Formula & Case & Method & Remark & E$_f$(Pt_Ti) with respect to solid Pt and Ti [eV] & Segregation energy E$_{seg}$ with respect to the same type of site at a depth of 5.1 Å (negative if this site is favoured) [eV] \\
\hline
TiSi(210) slab with one Pt atom substituted at the Ti site 3.1 Å below its Si/Ti-terminated surface & axes b < c < a & r2SCAN+rVV10 on rescaled rev-vdW-DF2 geometries & the same calculation in rev-vdW-DF2 missed its lab check on pure metals & 1.67 & -0.20 \\